DFT results

HSE predicts that Sr2NH (Fd-3m) has a formation energy of -0.63 eV/atom.
ωB97X predicts that HfGeN2O (Cc) (-1.5% biaxial strain in the (001) plane) has a theoretical band gap of 9.29 eV.